First-principles data

single-layer CuInP2Se6 with the CuInP2S6 structure, at +1% biaxial strain, relaxed from a polar start, dipole pointing up by r²SCAN+rVV10 (remark: not checked against measurements) => shortest In-Se distance (In with 6 neighbors) 2.72 Å, longest In-Se distance (In with 6 neighbors) 2.87 Å, Cu-Se distance (Cu with 3 neighbors) 2.35 Å